Simulation summary

At the DFT (PBEsol) level, a (100)-oriented surface of Al2 Sn2 Sr3 (Immm, #71) (4.5 Å thick film) shows a surface energy of 0.82 J/m2.
According to PET-OMat-S (machine-learned potential), As1 B2 Mo5 (I4/mcm, #140) has a shear modulus (Hill average) of 100.3 GPa, a Young's modulus (Hill average) of 264.8 GPa, an elastic constant C11 of 404.1 GPa, an elastic constant C12 of 159.4 GPa, an elastic constant C13 of 195.5 GPa and an elastic constant C33 of 306.4 GPa.
According to DFT (LDA), a (010)-oriented surface of Hf1 O4 Zn2 (Pbam, #55) (4.8 Å thick film) (remark: doubtful: it includes the strain energy of another functional's geometry) has a surface energy of 0.60 J/m2.
According to hybrid DFT (HSE06), Au incorporated on the Ca sublattice (Au_Ca) in Ca2 O7 Ta2 (Fd-3m, #227) (1 of 8 replaced) has a calculated widest gap near the Fermi level of 1.769 eV, a calculated gap between filled and empty levels of 1.629 eV, a net spin moment of the cell of 1 μB and a largest spin moment on one atom of 0.623 μB.
At the DFT (LDA) level, a (010)-oriented surface of Br2 Cl1 Rb1 (Cm, #8) (12.8 Å thick film) shows an ionization energy of 6.55 eV.
At the hybrid DFT (HSE06) level, Cu2 I3 (Cc, #9) shows a calculated band gap of 0.00 eV.
At the DFT (PBEsol) level, a neutral vacant O site (Va_O) (site 2 of 3) in O5 P1 Rh1 (C2/c, #15) (28 atoms per supercell) shows a density of states within about 0.4 eV of the Fermi level of 0.392 states/eV per atom, a net spin moment of the cell of 0.000 μB and a largest spin moment on one atom of 0.000 μB.
According to PET-OMat-S (machine-learned potential), Cu2 In3 Y3 (P-62m, #189) has an elastic constant C44 of 42.17 GPa, a Poisson's ratio (Hill average) of 0.315, a longitudinal speed of sound in a polycrystal of 3.866 km/s, a transverse speed of sound in a polycrystal of 2.009 km/s and an elastic Debye temperature of 234.9 K.
At the HSE06+D3 level, a free-standing 2D crystal of Hf1 S2 Se2 Zr1 (P21/m, #11) (1 ML) shows a mean distance to the nearest neighbour of 2.580 Å, a height between the outermost atoms of 3.183 Å, a lattice constant a of 3.704 Å and a lattice constant b of 6.408 Å.
At the SOGGA11 level, a neutral vacant Pt site (Va_Pt) in Co2 Pt1 (Pnma, #62) (24-atom simulation cell, Co-rich chemical potentials) (remark: doubtful: it includes the strain energy of another functional's geometry) shows a defect formation energy of 1.40 eV.
At the hybrid DFT (HSE06) level, a (001)-oriented surface of Mg1 Te5 Y4 (I4/m, #87) (9.1 Å thick film) shows a calculated band gap of 0.00 eV.
At the DFT (r2SCAN) level, the (001) surface of Ti2MoGe6 (C222) (6.7 Å film) shows a work function of 4.12 eV.